First-principles data

| Compound | Symmetry | System | Method | Outward relaxation perpendicular to the vicinal surface relative to the bulk-terminated position [Å] | Mean signed deviation of bond lengths from their bulk values [%] | Occupied d-band center relative to the Fermi level [eV] |
|---|---|---|---|---|---|---|
| Ru | P63/mmc | step along [1-210] (that of faces tilted towards (10-10)) on the (10-11) surface, unreconstructed, terrace ending in a close pair of planes, one layer high, from the vicinal (40-43) surface with terraces 18.2 Å wide, second lowest-energy edge termination in PBEsol, whose least coordinated atom is Ru with 6 neighbours, mean over the Ru atoms with 8 neighbours within 3.15 Å | GGA-PBEsol | -0.11 | -1.6 | -2.63 |